Simulation summary

unfunctionalized GaN(10-10), ordered monolayer of the phosphonic acid C11H25O3P (R-PO(OH)2 → RPO3H* + H*, R = undecyl, H* on a surface anion), packing density 4.06 molecules/nm², 2 per supercell by BEEF-vdW on rev-vdW-DF2 geometries (remark: not checked against measurements; protons moved, so the layer isn't quite the equation's product) => monolayer formation energy per molecule from the uncoated substrate and the vapor (negative values favorable) -4.62 eV
hexagonal Hf (space group No. 194), O_i at the I2 fault lying in the (0001) plane by DFT (r2SCAN) (remark: not checked against measurements) => minimum segregation energy over the fault sites (E_seg < 0 when bound) -0.032 eV
the gas-phase dissociation YPhCl2 → YPhCl + Cl by ωB97M-V//ωB97X-D3(BJ) (remark: not checked against measurements) => 0 K bond dissociation energy 5.41 eV
near-interfacial V_Si center in a Si3N4-on-Si(111) stack, 4.6 Å deep on the Si side of interface 1, 4 Si bonds at the site by HISS (remark: one site in one model; one charge is only metastable; a nearby site is lower; a lower state of another sort isn't counted; the same calculation in HSE06 missed its lab check) => thermodynamic transition level ε(+2/+1) relative to the Si valence band maximum -0.23 eV
aqueous-phase scission of the indium–arsenic bond in In(OH)2(H2O)-AsH2 (a molecular model for InAs) by the OH⁻ ion, extra explicit H2O: 3, etchant: 1 mol/L, reaction type: hydrolysis by r²SCAN-D4/SMD//B3LYP-D4 (remark: this method missed its lab check; includes the metal's uptake of water; the metal may hold too few waters) => G(TS1) − G(separated reactants) for In–As scission at 25 °C 57.0 kJ/mol
unpassivated (110) face of rutile-structured GeO2, ordered monolayer of the sulfonic acid C6H6O3S (R-SO3H → RSO3* + H*, R = phenyl, H* on a surface anion), packing density 2.8 molecules/nm², 1 per supercell by BEEF-vdW on rev-vdW-DF2 geometries (remark: this kind of calculation missed its lab check; sensitive to the slab's thickness; such changes were mostly too negative) => work function shift relative to the uncoated surface, from the vacuum potential step in the absence of band bending -2.36 eV
amorphous In-Ga oxide (In:Ga = 1:2), O atom (neighbours Ga at 1.85 Å (which has 4 O), Ga at 1.87 Å (4 O), In at 2.28 Å (6 O); 2.34 Å from the defect) at an O vacancy holding one H (charge +1; as H on metal; the missing O was bonded to 1 In and 2 Ga; nearest metals Ga at 1.9 Å, In at 2.3 Å, Ga at 2.5 Å, Ga at 2.8 Å and Ga at 3.5 Å) by HSE06 on r²SCAN geometries (remark: such values missed their lab check; a learned potential made the glass) => ¹⁷O NMR quadrupolar coupling parameter C_Q 5.84 MHz, asymmetry parameter η of the electric field gradient tensor 0.72
polar orthorhombic (Pca21) ZrO2 with Mg on 3.12% of the cation sites and Ta on 6.25% of the cation sites, stress-free, one quasi-random Zr29Ta2MgO64 cell, lowest unconstrained path found for polarization reversal in 32 formula units by DFT (LDA) (remark: not checked against measurements) => ferroelectric switching energy barrier 31.8 meV per formula unit
MoF6 on clean Al(111), coverage 0.91 per nm², reacted: split into MoF4 (on Al) and 2 × F (on Al), 2 Mo-F bonds opened by rev-vdW-DF2 (remark: the same calculation in r2SCAN+rVV10 missed its lab check; other products may be lower) => E_ads for reactive adsorption from the gas phase (negative if exothermic) -3.92 eV
an N dangling bond (backed by two Ga and one Al) with added F near the interface of Si3N4 on the polar faces of Al0.25Ga0.75N, 1.1 Å into the Al0.25Ga0.75N from interface 2, the N face, (000-1), of Al0.25Ga0.75N against Si3N4 by TASK (remark: one site in one model; a lower structure may be missing; the passivant doesn't stay bonded at the defect; the defect moves or rebonds away from this site; a nearby site is lower; a lower state of another sort isn't counted; its depth differs with its charge; the same calculation in HSE06 missed its lab check) => E(0/-1) − EV, with EV of Al0.25Ga0.75N 0.28 eV
gas-phase ligand exchange via proton transfer RhCl(PF3)2 + HN(CH3)2 → Rh(N(CH3)2)(PF3)2 + HCl by PBE0-D3(BJ)//ωB97X-D3(BJ) (remark: the same calculation in ωB97M-V missed its lab check on transition metals' reaction enthalpies) => ΔrH(298 K) 62.9 kJ/mol
substitutional Pd at the Mo site 2.3 Å below the Mo/Si-terminated (110) surface of tetragonal MoSi2 by rev-vdW-DF2 => Pd height above the topmost atoms of the clean surface -2.32 Å, Pd displacement from the ideal lattice site 0.01 Å, distance between Pd and the closest Si atom 2.61 Å, distance between Pd and the closest Mo atom 3.13 Å, Bader charge of the palladium atom -0.60 e, max. host atom displacement 0.21 Å
the reaction Co(Me-amd)2* → Co(CH3NC(CH3)NCH2)(Me-amd)* + H* on Co/Si-terminated CoSi(100) precovered with 10.2 H per nm², 1.56 nm² cell, Me-amd: N,N'-dimethylacetamidinate by harmonic transition-state theory on rev-vdW-DF2 (remark: this method missed its lab check on clean surfaces' barriers; the barrier may be far too high, as the path may not begin at the reactant's lowest pose; may be too fast, as any rise to the separated fragments isn't counted) => 200 °C forward rate constant, log10(k/s⁻¹) -5.8, 300 °C forward rate constant, log10(k/s⁻¹) -2.6, 400 °C forward rate constant, log10(k/s⁻¹) -0.3
gaseous Mn(OH)(hfac), name: (hexafluoroacetylacetonato)(hydroxo)manganese by G0W0@ωB97X-D3(BJ)//ωB97X-D3(BJ) (remark: not checked against measurements) => binding energy of occupied level 25, counted from the highest, with levels of like energy grouped 17.3 eV, binding energy of occupied level 26, counted from the highest, with levels of like energy grouped 17.3 eV, binding energy of occupied level 27, counted from the highest, with levels of like energy grouped 17.8 eV, binding energy of occupied level 28, counted from the highest, with levels of like energy grouped 18.8 eV, binding energy of occupied level 29, counted from the highest, with levels of like energy grouped 18.9 eV, binding energy of occupied level 30, counted from the highest, with levels of like energy grouped 18.9 eV
gallium arsenide (GaAs), defect pair of an interstitial H atom and Ga-site B (H_{i}–B_{Ga}), charge 0, spin 1/2, about C3v symmetry, nucleus: H with 1 B at 1.23 Å, part of the defect, 2.02 Å from the atom with the most spin by hybrid DFT (HSE06) => weakest principal component of the ¹H hyperfine interaction 17.3 MHz, ¹H hyperfine parameter A2 (principal values ordered by magnitude) 17.3 MHz, ¹H A-tensor principal component of greatest magnitude 81.1 MHz
cubic tungsten nitride (WN) (space group No. 221), W-site Cr (Cr_{W}), rich limits from the elemental reference phases or the onset of spontaneous vacancy formation, neglecting secondary compound phases by optB86b-vdW on r²SCAN geometries (remark: not checked against measurements) => solution energy of Cr under W-rich conditions, relative to bulk Cr 0.49 eV, solution energy of Cr under N-rich conditions, relative to bulk Cr -0.59 eV
AlI3 adsorbed on Al/Sc-terminated Al3Sc(111) precovered with 2.5 (MeCp) per nm², 2.03 nm² of surface per periodic cell by r²SCAN+rVV10//rev-vdW-DF2 (remark: the same calculation in rev-vdW-DF2 missed its lab check on clean surfaces; the surface itself rearranges; it may split as it lands; may include a further rebuilding of the surface) => E_ads (negative if bound) -1.68 eV
hydroxyl-terminated hexagonal La2O3(0001) with a surface OH density of 10.0 nm⁻², O atom (bonded to H and C; donating an H bond to O) of intact adsorbed acetic acid, areal coverage of 0.83 per square nanometer by r²SCAN ΔSCF on r²SCAN+rVV10 geometries (remark: its lab check passed, but had no case like this; one of several forms of this termination; the surface is metastable, as it has a lower form; the substrate's O line converged slowly; at best metastable, as a reacted form is lower; a bond of the surface opens) => initial-state component of the O 1s binding energy shift with respect to the substrate line 1.60 eV
monoclinic (P21/c) Hf0.75Zr0.25O2 with Ba on 6.25% of the cation sites and compensating vacancies on 3.12% of the O sites, stress-free, one quasi-random Hf23Zr7Ba2O62 cell by r²SCAN+rVV10 (remark: not checked against measurements) => energy referenced to the polar Pca21 structure -16.0 meV per formula unit
Tm-doped tetragonal (P42/nmc) HfO2 with Tm on 12.5% of cation sites and compensating vacancies on 3.12% of O sites, zero pressure, one Hf28Tm4O62 SQS by r²SCAN+rVV10 (remark: the tetragonal cell is distorted, and is tetragonal only on average) => mean Tm bond length 2.301 Å, mean Hf bond length 2.137 Å, mean O bond length 2.154 Å
Zn–Se bond cleavage in Zn(OH)(H2O)2-SeH (a cluster model of ZnSe) by HCl in aqueous solution, 1 M pre-complexed etchant, +3 explicit H2O, new metal-ligand bond forms first by PBE0-D3(BJ)/SMD//B3LYP-D4 (remark: this method missed its lab check; the change with temperature is unreliable; the metal has fewer neighbors than in many solids, so may react far more easily than its film; the metal may hold too few waters; ωB97M-V's barriers on metals are below measured ones) => log10 of the Eyring rate constant per bond (s⁻¹) at 80 °C and 1 M preassociated etchant 4.3
In-Ga-Zn oxide (amorphous, 1:4:1 metal atomic ratio), O atom (bonded to 3 Ga; 2.56 Å from the defect) at an O vacancy (charge +2; the missing O was bonded to 2 Ga and 1 Zn; nearest metals Ga at 2.1 Å, Ga at 2.4 Å, Ga at 2.8 Å, Ga at 3.0 Å and Zn at 3.2 Å) by LAK on r²SCAN geometries (remark: such values missed their lab check; a learned potential made the glass) => ¹⁷O NMR quadrupolar coupling parameter C_Q 5.98 MHz
orthorhombic hafnium oxide (HfO2) (space group No. 29), O-site C (C_{O}), 4-fold Hf-coordinated O site, mean distance 2.18 Å, total magnetic moment 0 μB for q = +6 and 1 μB for q = +5, metastable configuration for q = +5 by hybrid DFT (HSE06) (remark: it has rearranged away from the named sites; one charge is never the lowest (negative U); an unsure charge correction; the carrier changes its orbital on the way; a lower structure may be missing; such barriers missed their lab check, and real ones can be far lower) => Marcus activation energy for electron capture by the defect in charge state +6 0.12 eV, hole capture barrier Eb (classical, CCD, initial charge state q = +5) 1.86 eV, Marcus activation energy for hole capture by the defect in charge state +5 2.03 eV
In-Ga-Zn oxide (amorphous, 1:3:6 metal atomic ratio), O atom (bonded to 1 Ga and 3 Zn; 2.67 Å from the defect) at an O vacancy (charge 0; the missing O was bonded to 4 Zn; nearest metals Zn at 1.6 Å, Zn at 1.8 Å, Zn at 1.8 Å, Zn at 2.9 Å and Zn at 3.1 Å) by DFT (r2SCAN) (remark: such values missed their lab check; a learned potential made the glass) => ¹⁷O NMR quadrupolar coupling parameter C_Q -2.97 MHz, asymmetry parameter η of the electric field gradient tensor 0.69